| crystal | space group | functional | result |
|---|---|---|---|
| Ir₈Ni | I4/mmm | DFT (r2SCAN) | absorption of a small sphere in water (400 to 700 nm) 7.3 μm²/μm³; absorption of a small sphere in water (700 to 1350 nm) 1.8 μm²/μm³ |
| CsCl-type PdYb | - | DFT (r2SCAN) | colour CIELAB (L*) 84; colour CIELAB (a*) 0.00; colour CIELAB (b*) 16; colour CIELAB (C*) 16 |